First-principles data

trigonal MgGa<sub>2</sub>C<sub>2</sub> (space group P-3m1, no. 164)
functional: r²SCAN
magnetization M: 0.0 μB per atom

monoclinic AuIrO<sub>4</sub> (space group P2<sub>1</sub>/c, no. 14)
functional: r2SCAN+rVV10
magnetization M: 0.0 μB per atom

SrZn3O4 (space group P21)
functional: r²SCAN
magnetization M: 0.0 μB per atom

monoclinic TiSe<sub>2</sub>S (space group P2<sub>1</sub>/m, no. 11)
functional: r2SCAN+rVV10
magnetization M: 0.0 μB per atom

monoclinic Tl<sub>6</sub>Mg<sub>5</sub>PdO<sub>16</sub> (space group P2/m, no. 10)
functional: r2SCANh
magnetization M: 0.0 μB per atom

orthorhombic YCu<sub>2</sub>Si (space group Pmmn, no. 59)
functional: r²SCAN
magnetization M: 0.0 μB per atom

hexagonal InRuO<sub>3</sub> (space group P6<sub>3</sub>22, no. 182)
functional: r²SCAN
magnetization M: 0.1 μB per atom

tetragonal K<sub>5</sub>In<sub>7</sub> (space group P4/mmm, no. 123)
functional: r²SCAN
remark: the magnetic order is undecided
magnetization M: 0.1 μB per atom

ScGeNbO6 (space group Pbca)
functional: r²SCAN
magnetization M: 0.0 μB per atom

rhombohedral CoRh<sub>3</sub>O<sub>6</sub> (space group R-3m, no. 166)
functional: r2SCAN+U
remark: the magnetic order is undecided
magnetization M: 0.4 μB per atom

cubic V<sub>3</sub>Tc<sub>4</sub>Mn (space group Im-3m, no. 229)
functional: r2SCAN+rVV10
magnetization M: 0.3 μB per atom

cubic Ni<sub>3</sub>SnN (space group Pm-3m, no. 221)
functional: r²SCAN
magnetization M: 0.0 μB per atom

trigonal Sr<sub>5</sub>Ga<sub>3</sub>TiNb<sub>3</sub>O<sub>18</sub> (space group P3, no. 143)
functional: r²SCAN
magnetization M: 0.0 μB per atom

trigonal CoAu<sub>2</sub>Te<sub>5</sub> (space group P-3m1, no. 164)
functional: r2SCAN+rVV10
magnetization M: 0.0 μB per atom

monoclinic Mn<sub>2</sub>MoF<sub>7</sub> (space group Cc, no. 9)
functional: r2SCAN+U
magnetization M: 0.0 μB per atom

orthorhombic BaInNb<sub>2</sub>N<sub>5</sub> (space group Pna2<sub>1</sub>, no. 33)
functional: r2SCAN+rVV10
magnetization M: 0.0 μB per atom